ordered Ba<sub>0.5</sub>Sr<sub>0.5</sub>PtNi (#44) was studied in HSE06, where its calculated VBM–CBM gap equals 0.00 eV. Within HSE06, Mn2CoGa (F-43m) (+1.2% biaxial strain in the (001) plane) is found to have a minimum optical phonon frequency ω<sub>min</sub> at the Γ point (imaginary modes negative) of 140.9 cm^-1. Within r²SCAN, Mg3HgIr2Cu6 (R3m) is found to have a DOS within ~0.4 eV of E<sub>F</sub> of 0.401 states/eV per atom, a maximum zone-centre phonon frequency ω<sub>max</sub> of the modelled cell of 318.2 cm^-1 and a mixing energy relative to Mg<sub>2</sub>IrCu<sub>3</sub> and Hg<sub>2</sub>IrCu<sub>3</sub> in the R-3m structure of -20.20 meV/atom. Within MS-PBEl, Pd3Al (I4/mmm) is found to have an average volume per atom of 14.5 A^3/atom.